Relaxed structures from a DFT study of HCO adsorbed on Ir(111) precovered with 3.9 CO per nm²

They can include metastable forms and reference structures, such as a clean host or a free molecule. Learned potentials proposed many of the starting structures, and made any amorphous part.

A slab (C5HIr96O5), relaxed in rev-vdW-DF2 with the first 64 atoms held:
107
Lattice="10.9144 0 0 -5.4572 9.4522 0 0 0 27.5" pbc="T T F"
Ir 1.364 0.788 6
Ir 4.093 0.788 6
Ir 6.822 0.788 6
Ir 9.55 0.788 6
Ir 0 3.151 6
Ir 2.729 3.151 6
Ir 5.457 3.151 6
Ir 8.186 3.151 6
Ir -1.364 5.514 6
Ir 1.364 5.514 6
Ir 4.093 5.514 6
Ir 6.822 5.514 6
Ir -2.729 7.877 6
Ir 0 7.877 6
Ir 2.729 7.877 6
Ir 5.457 7.877 6
Ir 0 0 8.228
Ir 2.729 0 8.228
Ir 5.457 0 8.228
Ir 8.186 0 8.228
Ir -1.364 2.363 8.228
Ir 1.364 2.363 8.228
Ir 4.093 2.363 8.228
Ir 6.822 2.363 8.228
Ir -2.729 4.726 8.228
Ir 0 4.726 8.228
Ir 2.729 4.726 8.228
Ir 5.457 4.726 8.228
Ir -4.093 7.089 8.228
Ir -1.364 7.089 8.228
Ir 1.364 7.089 8.228
Ir 4.093 7.089 8.228
Ir 0 1.575 10.456
Ir 2.729 1.575 10.456
Ir 5.457 1.575 10.456
Ir 8.186 1.575 10.456
Ir -1.364 3.938 10.456
Ir 1.364 3.938 10.456
Ir 4.093 3.938 10.456
Ir 6.822 3.938 10.456
Ir -2.729 6.301 10.456
Ir 0 6.301 10.456
Ir 2.729 6.301 10.456
Ir 5.457 6.301 10.456
Ir -4.093 8.665 10.456
Ir -1.364 8.665 10.456
Ir 1.364 8.665 10.456
Ir 4.093 8.665 10.456
Ir 1.364 0.788 12.684
Ir 4.093 0.788 12.684
Ir 6.822 0.788 12.684
Ir 9.55 0.788 12.684
Ir 0 3.151 12.684
Ir 2.729 3.151 12.684
Ir 5.457 3.151 12.684
Ir 8.186 3.151 12.684
Ir -1.364 5.514 12.684
Ir 1.364 5.514 12.684
Ir 4.093 5.514 12.684
Ir 6.822 5.514 12.684
Ir -2.729 7.877 12.684
Ir 0 7.877 12.684
Ir 2.729 7.877 12.684
Ir 5.457 7.877 12.684
Ir 2.743 0.001 14.882
Ir 5.475 0 14.909
Ir 6.819 2.349 14.904
Ir -1.365 2.364 14.899
Ir 1.366 2.369 14.895
Ir 4.111 2.372 14.931
Ir -2.706 4.714 14.901
Ir -0.006 4.737 14.925
Ir 2.72 4.736 14.897
Ir 5.447 4.715 14.903
Ir -4.089 7.082 14.887
Ir -1.338 7.079 14.9
Ir 1.376 7.083 14.911
Ir 4.082 7.088 14.915
Ir 2.738 9.436 14.905
Ir 5.441 9.441 14.901
Ir 5.521 6.303 17.046
Ir 0.039 1.562 17.054
Ir 2.715 1.554 17.061
Ir 8.193 1.567 17.055
Ir 1.368 3.891 17.051
Ir 4.107 3.93 17.113
Ir 6.83 3.946 17.055
Ir -2.741 6.311 17.062
Ir -4.057 8.656 17.06
Ir -1.383 8.672 17.055
Ir 1.39 8.657 17.062
Ir 2.768 6.26 17.248
Ir 5.474 1.554 17.316
Ir -1.368 3.909 17.292
Ir 0 6.325 17.281
Ir 4.12 8.671 17.298
C 3.156 5.572 19.04
C -1.432 3.746 19.129
C 0.048 6.516 19.114
C 4.112 8.714 19.139
C 5.487 1.543 19.159
O 3.78 4.484 19.179
H 2.849 6.078 19.98
O 5.493 1.538 20.314
O -1.47 3.64 20.28
O 0.106 6.638 20.264
O 4.099 8.717 20.296

A slab (C5HIr96O5), relaxed in rev-vdW-DF2 with the first 64 atoms held:
107
Lattice="10.9144 0 0 -5.4572 9.4522 0 0 0 27.5" pbc="T T F"
Ir 1.364 0.788 6
Ir 4.093 0.788 6
Ir 6.822 0.788 6
Ir 9.55 0.788 6
Ir 0 3.151 6
Ir 2.729 3.151 6
Ir 5.457 3.151 6
Ir 8.186 3.151 6
Ir -1.364 5.514 6
Ir 1.364 5.514 6
Ir 4.093 5.514 6
Ir 6.822 5.514 6
Ir -2.729 7.877 6
Ir 0 7.877 6
Ir 2.729 7.877 6
Ir 5.457 7.877 6
Ir 0 0 8.228
Ir 2.729 0 8.228
Ir 5.457 0 8.228
Ir 8.186 0 8.228
Ir -1.364 2.363 8.228
Ir 1.364 2.363 8.228
Ir 4.093 2.363 8.228
Ir 6.822 2.363 8.228
Ir -2.729 4.726 8.228
Ir 0 4.726 8.228
Ir 2.729 4.726 8.228
Ir 5.457 4.726 8.228
Ir -4.093 7.089 8.228
Ir -1.364 7.089 8.228
Ir 1.364 7.089 8.228
Ir 4.093 7.089 8.228
Ir 0 1.575 10.456
Ir 2.729 1.575 10.456
Ir 5.457 1.575 10.456
Ir 8.186 1.575 10.456
Ir -1.364 3.938 10.456
Ir 1.364 3.938 10.456
Ir 4.093 3.938 10.456
Ir 6.822 3.938 10.456
Ir -2.729 6.301 10.456
Ir 0 6.301 10.456
Ir 2.729 6.301 10.456
Ir 5.457 6.301 10.456
Ir -4.093 8.665 10.456
Ir -1.364 8.665 10.456
Ir 1.364 8.665 10.456
Ir 4.093 8.665 10.456
Ir 1.364 0.788 12.684
Ir 4.093 0.788 12.684
Ir 6.822 0.788 12.684
Ir 9.55 0.788 12.684
Ir 0 3.151 12.684
Ir 2.729 3.151 12.684
Ir 5.457 3.151 12.684
Ir 8.186 3.151 12.684
Ir -1.364 5.514 12.684
Ir 1.364 5.514 12.684
Ir 4.093 5.514 12.684
Ir 6.822 5.514 12.684
Ir -2.729 7.877 12.684
Ir 0 7.877 12.684
Ir 2.729 7.877 12.684
Ir 5.457 7.877 12.684
Ir 5.463 0.008 14.894
Ir 8.187 0.012 14.901
Ir 1.366 2.372 14.906
Ir 4.106 2.379 14.898
Ir 6.83 2.376 14.932
Ir 9.537 2.359 14.911
Ir 0.008 4.724 14.94
Ir 2.734 4.725 14.891
Ir 5.462 4.716 14.906
Ir 8.181 4.714 14.912
Ir -4.086 7.09 14.903
Ir -1.361 7.072 14.899
Ir 1.352 7.079 14.901
Ir 4.099 7.084 14.889
Ir -2.736 9.442 14.896
Ir -5.445 9.45 14.899
Ir 2.744 1.543 17.04
Ir 2.745 6.338 17.047
Ir 0.016 1.574 17.061
Ir 5.439 1.55 17.07
Ir -1.355 3.928 17.067
Ir 1.365 3.913 17.123
Ir -2.721 6.3 17.056
Ir 5.439 6.314 17.055
Ir 4.097 8.638 17.054
Ir -1.344 8.672 17.058
Ir 1.361 8.66 17.056
Ir 4.048 3.93 17.247
Ir 8.205 1.542 17.303
Ir 6.817 3.958 17.291
Ir 0.003 6.308 17.311
Ir -4.089 8.657 17.314
C 3.282 3.973 19.045
C 8.292 1.395 19.139
C 6.71 4.12 19.123
O 2.027 3.941 19.189
C -0.025 6.33 19.154
C -4.076 8.653 19.156
H 3.879 4.028 19.979
O 8.345 1.299 20.29
O 6.61 4.222 20.272
O -0.044 6.34 20.309
O -4.068 8.649 20.312

A slab (C5HIr96O5), relaxed in rev-vdW-DF2 with the first 64 atoms held:
107
Lattice="10.9144 0 0 -5.4572 9.4522 0 0 0 27.5" pbc="T T F"
Ir 1.364 0.788 6
Ir 4.093 0.788 6
Ir 6.822 0.788 6
Ir 9.55 0.788 6
Ir 0 3.151 6
Ir 2.729 3.151 6
Ir 5.457 3.151 6
Ir 8.186 3.151 6
Ir -1.364 5.514 6
Ir 1.364 5.514 6
Ir 4.093 5.514 6
Ir 6.822 5.514 6
Ir -2.729 7.877 6
Ir 0 7.877 6
Ir 2.729 7.877 6
Ir 5.457 7.877 6
Ir 0 0 8.228
Ir 2.729 0 8.228
Ir 5.457 0 8.228
Ir 8.186 0 8.228
Ir -1.364 2.363 8.228
Ir 1.364 2.363 8.228
Ir 4.093 2.363 8.228
Ir 6.822 2.363 8.228
Ir -2.729 4.726 8.228
Ir 0 4.726 8.228
Ir 2.729 4.726 8.228
Ir 5.457 4.726 8.228
Ir -4.093 7.089 8.228
Ir -1.364 7.089 8.228
Ir 1.364 7.089 8.228
Ir 4.093 7.089 8.228
Ir 0 1.575 10.456
Ir 2.729 1.575 10.456
Ir 5.457 1.575 10.456
Ir 8.186 1.575 10.456
Ir -1.364 3.938 10.456
Ir 1.364 3.938 10.456
Ir 4.093 3.938 10.456
Ir 6.822 3.938 10.456
Ir -2.729 6.301 10.456
Ir 0 6.301 10.456
Ir 2.729 6.301 10.456
Ir 5.457 6.301 10.456
Ir -4.093 8.665 10.456
Ir -1.364 8.665 10.456
Ir 1.364 8.665 10.456
Ir 4.093 8.665 10.456
Ir 1.364 0.788 12.684
Ir 4.093 0.788 12.684
Ir 6.822 0.788 12.684
Ir 9.55 0.788 12.684
Ir 0 3.151 12.684
Ir 2.729 3.151 12.684
Ir 5.457 3.151 12.684
Ir 8.186 3.151 12.684
Ir -1.364 5.514 12.684
Ir 1.364 5.514 12.684
Ir 4.093 5.514 12.684
Ir 6.822 5.514 12.684
Ir -2.729 7.877 12.684
Ir 0 7.877 12.684
Ir 2.729 7.877 12.684
Ir 5.457 7.877 12.684
Ir 2.734 0.008 14.902
Ir 9.535 2.347 14.911
Ir 1.38 2.354 14.903
Ir 4.085 2.358 14.902
Ir 6.811 2.369 14.891
Ir -2.731 4.729 14.913
Ir 0 4.726 14.881
Ir 2.736 4.732 14.894
Ir 5.452 4.726 14.885
Ir -4.085 7.082 14.905
Ir -1.376 7.085 14.913
Ir 1.385 7.092 14.9
Ir 4.088 7.092 14.93
Ir 0.012 9.45 14.896
Ir 2.744 9.448 14.923
Ir 5.461 9.434 14.9
Ir 4.091 3.947 17.045
Ir 0.018 1.587 17.054
Ir 8.23 1.573 17.104
Ir -1.323 3.93 17.055
Ir 1.347 3.939 17.055
Ir 0.007 6.293 17.058
Ir 5.486 6.268 17.069
Ir -4.07 8.658 17.056
Ir -1.332 8.671 17.062
Ir 1.347 8.656 17.062
Ir 5.477 1.569 17.161
Ir 6.793 3.926 17.16
Ir 2.736 1.571 17.308
Ir -2.714 6.284 17.307
Ir 2.719 6.277 17.295
Ir 4.126 8.665 17.294
C 6.492 2.533 18.75
O 7.606 1.915 19.064
C 2.641 6.121 19.132
C 4.254 8.792 19.132
C 2.757 1.565 19.151
C -2.716 6.284 19.151
H 5.891 2.879 19.612
O 2.782 1.569 20.307
O 2.598 6.016 20.283
O -2.719 6.278 20.307
O 4.339 8.877 20.281

A slab (C5HIr96O5), relaxed in rev-vdW-DF2 with the first 64 atoms held:
107
Lattice="10.9144 0 0 -5.4572 9.4522 0 0 0 27.5" pbc="T T F"
Ir 1.364 0.788 6
Ir 4.093 0.788 6
Ir 6.822 0.788 6
Ir 9.55 0.788 6
Ir 0 3.151 6
Ir 2.729 3.151 6
Ir 5.457 3.151 6
Ir 8.186 3.151 6
Ir -1.364 5.514 6
Ir 1.364 5.514 6
Ir 4.093 5.514 6
Ir 6.822 5.514 6
Ir -2.729 7.877 6
Ir 0 7.877 6
Ir 2.729 7.877 6
Ir 5.457 7.877 6
Ir 0 0 8.228
Ir 2.729 0 8.228
Ir 5.457 0 8.228
Ir 8.186 0 8.228
Ir -1.364 2.363 8.228
Ir 1.364 2.363 8.228
Ir 4.093 2.363 8.228
Ir 6.822 2.363 8.228
Ir -2.729 4.726 8.228
Ir 0 4.726 8.228
Ir 2.729 4.726 8.228
Ir 5.457 4.726 8.228
Ir -4.093 7.089 8.228
Ir -1.364 7.089 8.228
Ir 1.364 7.089 8.228
Ir 4.093 7.089 8.228
Ir 0 1.575 10.456
Ir 2.729 1.575 10.456
Ir 5.457 1.575 10.456
Ir 8.186 1.575 10.456
Ir -1.364 3.938 10.456
Ir 1.364 3.938 10.456
Ir 4.093 3.938 10.456
Ir 6.822 3.938 10.456
Ir -2.729 6.301 10.456
Ir 0 6.301 10.456
Ir 2.729 6.301 10.456
Ir 5.457 6.301 10.456
Ir -4.093 8.665 10.456
Ir -1.364 8.665 10.456
Ir 1.364 8.665 10.456
Ir 4.093 8.665 10.456
Ir 1.364 0.788 12.684
Ir 4.093 0.788 12.684
Ir 6.822 0.788 12.684
Ir 9.55 0.788 12.684
Ir 0 3.151 12.684
Ir 2.729 3.151 12.684
Ir 5.457 3.151 12.684
Ir 8.186 3.151 12.684
Ir -1.364 5.514 12.684
Ir 1.364 5.514 12.684
Ir 4.093 5.514 12.684
Ir 6.822 5.514 12.684
Ir -2.729 7.877 12.684
Ir 0 7.877 12.684
Ir 2.729 7.877 12.684
Ir 5.457 7.877 12.684
Ir 5.471 0.005 14.927
Ir 6.816 2.347 14.9
Ir 1.365 2.355 14.884
Ir 4.104 2.352 14.9
Ir 9.546 2.365 14.902
Ir -0.015 4.721 14.892
Ir 2.731 4.729 14.894
Ir 5.47 4.736 14.895
Ir 8.182 4.723 14.892
Ir -1.374 7.087 14.909
Ir 1.368 7.1 14.892
Ir 4.116 7.095 14.9
Ir -5.448 9.438 14.911
Ir -2.725 9.441 14.906
Ir 2.726 9.444 14.912
Ir -4.09 7.088 14.965
Ir 4.074 3.941 17.048
Ir 6.818 3.916 17.038
Ir 0.036 6.301 17.042
Ir 0.002 1.606 17.068
Ir 2.715 1.601 17.06
Ir 8.218 1.584 17.066
Ir 1.377 3.933 17.069
Ir -2.684 6.287 17.122
Ir 2.73 6.274 17.051
Ir -1.35 8.655 17.063
Ir 4.103 8.681 17.067
Ir 5.449 1.595 17.3
Ir -1.347 3.944 17.261
Ir 5.442 6.277 17.3
Ir 1.395 8.641 17.303
Ir -4.074 8.701 17.3
C 5.367 1.749 19.136
C -1.765 4.603 19.051
C 5.351 6.126 19.137
C 1.481 8.483 19.138
C -3.973 8.826 19.138
O -2.379 5.698 19.193
H -1.491 4.07 19.984
O 5.313 1.849 20.287
O 5.299 6.027 20.288
O 1.537 8.38 20.289
O -3.904 8.9 20.29

A slab (C5HIr96O5), relaxed in rev-vdW-DF2 with the first 64 atoms held:
107
Lattice="10.9144 0 0 -5.4572 9.4522 0 0 0 27.5" pbc="T T F"
Ir 1.364 0.788 6
Ir 4.093 0.788 6
Ir 6.822 0.788 6
Ir 9.55 0.788 6
Ir 0 3.151 6
Ir 2.729 3.151 6
Ir 5.457 3.151 6
Ir 8.186 3.151 6
Ir -1.364 5.514 6
Ir 1.364 5.514 6
Ir 4.093 5.514 6
Ir 6.822 5.514 6
Ir -2.729 7.877 6
Ir 0 7.877 6
Ir 2.729 7.877 6
Ir 5.457 7.877 6
Ir 0 0 8.228
Ir 2.729 0 8.228
Ir 5.457 0 8.228
Ir 8.186 0 8.228
Ir -1.364 2.363 8.228
Ir 1.364 2.363 8.228
Ir 4.093 2.363 8.228
Ir 6.822 2.363 8.228
Ir -2.729 4.726 8.228
Ir 0 4.726 8.228
Ir 2.729 4.726 8.228
Ir 5.457 4.726 8.228
Ir -4.093 7.089 8.228
Ir -1.364 7.089 8.228
Ir 1.364 7.089 8.228
Ir 4.093 7.089 8.228
Ir 0 1.575 10.456
Ir 2.729 1.575 10.456
Ir 5.457 1.575 10.456
Ir 8.186 1.575 10.456
Ir -1.364 3.938 10.456
Ir 1.364 3.938 10.456
Ir 4.093 3.938 10.456
Ir 6.822 3.938 10.456
Ir -2.729 6.301 10.456
Ir 0 6.301 10.456
Ir 2.729 6.301 10.456
Ir 5.457 6.301 10.456
Ir -4.093 8.665 10.456
Ir -1.364 8.665 10.456
Ir 1.364 8.665 10.456
Ir 4.093 8.665 10.456
Ir 1.364 0.788 12.684
Ir 4.093 0.788 12.684
Ir 6.822 0.788 12.684
Ir 9.55 0.788 12.684
Ir 0 3.151 12.684
Ir 2.729 3.151 12.684
Ir 5.457 3.151 12.684
Ir 8.186 3.151 12.684
Ir -1.364 5.514 12.684
Ir 1.364 5.514 12.684
Ir 4.093 5.514 12.684
Ir 6.822 5.514 12.684
Ir -2.729 7.877 12.684
Ir 0 7.877 12.684
Ir 2.729 7.877 12.684
Ir 5.457 7.877 12.684
Ir 0.013 -0.001 14.901
Ir 5.468 0.006 14.9
Ir 8.19 0.007 14.902
Ir 1.365 2.376 14.911
Ir 4.105 2.371 14.881
Ir 6.837 2.376 14.928
Ir 9.536 2.36 14.908
Ir 0.012 4.73 14.929
Ir 2.737 4.733 14.888
Ir 5.468 4.725 14.893
Ir 8.183 4.719 14.909
Ir -4.085 7.097 14.896
Ir -1.357 7.079 14.898
Ir 1.356 7.079 14.902
Ir 4.098 7.083 14.895
Ir -2.736 9.446 14.899
Ir 2.749 1.575 17.048
Ir 5.473 6.33 17.042
Ir 0.015 1.577 17.06
Ir 5.43 1.577 17.064
Ir -1.36 3.934 17.064
Ir 1.338 3.903 17.117
Ir -2.721 6.309 17.051
Ir 4.095 8.639 17.058
Ir -1.342 8.689 17.061
Ir 1.376 8.654 17.059
Ir 4.088 3.936 17.153
Ir 2.769 6.316 17.168
Ir 8.204 1.545 17.299
Ir 6.82 3.963 17.304
Ir -0.013 6.323 17.29
Ir -4.079 8.675 17.313
C 3.108 4.883 18.738
C 8.284 1.39 19.137
C 6.721 4.126 19.138
O 1.995 4.263 19.06
C -0.062 6.383 19.136
C -4.069 8.656 19.156
H 3.708 5.235 19.598
O 8.332 1.289 20.287
O 6.643 4.239 20.287
O -0.101 6.428 20.289
O -4.064 8.642 20.311

A slab (C4Ir96O4), relaxed in rev-vdW-DF2 with the first 64 atoms held:
104
Lattice="10.9144 0 0 -5.4572 9.4522 0 0 0 27.5" pbc="T T F"
Ir 1.364 0.788 6
Ir 4.093 0.788 6
Ir 6.822 0.788 6
Ir 9.55 0.788 6
Ir 0 3.151 6
Ir 2.729 3.151 6
Ir 5.457 3.151 6
Ir 8.186 3.151 6
Ir -1.364 5.514 6
Ir 1.364 5.514 6
Ir 4.093 5.514 6
Ir 6.822 5.514 6
Ir -2.729 7.877 6
Ir 0 7.877 6
Ir 2.729 7.877 6
Ir 5.457 7.877 6
Ir 0 0 8.228
Ir 2.729 0 8.228
Ir 5.457 0 8.228
Ir 8.186 0 8.228
Ir -1.364 2.363 8.228
Ir 1.364 2.363 8.228
Ir 4.093 2.363 8.228
Ir 6.822 2.363 8.228
Ir -2.729 4.726 8.228
Ir 0 4.726 8.228
Ir 2.729 4.726 8.228
Ir 5.457 4.726 8.228
Ir -4.093 7.089 8.228
Ir -1.364 7.089 8.228
Ir 1.364 7.089 8.228
Ir 4.093 7.089 8.228
Ir 0 1.575 10.456
Ir 2.729 1.575 10.456
Ir 5.457 1.575 10.456
Ir 8.186 1.575 10.456
Ir -1.364 3.938 10.456
Ir 1.364 3.938 10.456
Ir 4.093 3.938 10.456
Ir 6.822 3.938 10.456
Ir -2.729 6.301 10.456
Ir 0 6.301 10.456
Ir 2.729 6.301 10.456
Ir 5.457 6.301 10.456
Ir -4.093 8.665 10.456
Ir -1.364 8.665 10.456
Ir 1.364 8.665 10.456
Ir 4.093 8.665 10.456
Ir 1.364 0.788 12.684
Ir 4.093 0.788 12.684
Ir 6.822 0.788 12.684
Ir 9.55 0.788 12.684
Ir 0 3.151 12.684
Ir 2.729 3.151 12.684
Ir 5.457 3.151 12.684
Ir 8.186 3.151 12.684
Ir -1.364 5.514 12.684
Ir 1.364 5.514 12.684
Ir 4.093 5.514 12.684
Ir 6.822 5.514 12.684
Ir -2.729 7.877 12.684
Ir 0 7.877 12.684
Ir 2.729 7.877 12.684
Ir 5.457 7.877 12.684
Ir 5.467 -0.001 14.895
Ir 8.19 0.008 14.906
Ir 1.358 2.358 14.893
Ir 4.107 2.358 14.893
Ir 6.841 2.372 14.933
Ir 9.538 2.356 14.914
Ir -0.007 4.734 14.909
Ir 2.73 4.726 14.887
Ir 5.474 4.722 14.9
Ir 8.183 4.714 14.911
Ir -4.08 7.095 14.906
Ir -1.359 7.077 14.905
Ir 1.352 7.082 14.906
Ir 4.096 7.092 14.898
Ir -5.446 9.447 14.905
Ir -2.737 9.436 14.906
Ir 0.033 1.592 17.066
Ir 2.747 1.586 17.061
Ir 5.435 1.559 17.067
Ir -1.336 3.932 17.066
Ir 1.393 3.918 17.066
Ir 4.074 3.931 17.071
Ir -2.714 6.298 17.06
Ir 2.755 6.288 17.066
Ir 5.442 6.307 17.055
Ir 4.097 8.63 17.06
Ir -1.34 8.675 17.067
Ir 1.366 8.659 17.062
Ir 8.213 1.543 17.299
Ir 6.813 3.958 17.294
Ir 0.018 6.297 17.311
Ir -4.082 8.664 17.313
C 8.307 1.387 19.137
C 6.736 4.113 19.133
C 0.007 6.295 19.155
C -4.076 8.655 19.157
O 8.366 1.286 20.287
O 6.685 4.211 20.283
O -0.001 6.294 20.311
O -4.07 8.647 20.312
